DFT results

Q: What does r2SCAN give for the (001) surface of FeB-type HfSi (Pnma) (7.8 Å film)?
A: The calculated band gap is 0.00 eV.

Task: estimate the SevenNet-l3i5 (machine-learned potential) result for a sheet of Bi2Sb2SeSTe4.
Answer: energy of mixing from BiSbSeTe2 and BiSbSTe2 as such sheets -0.104 meV/atom

Q: What does r2SCAN give for In4P3Sb (P-43m)?
A: The formation energy is -0.29 eV per atom.

Q: What does PBEsol give for Si3GeC2 (#8)?
A: The energy of mixing from SiGe and SiC in the Imm2 structure is 48.03 meV/atom.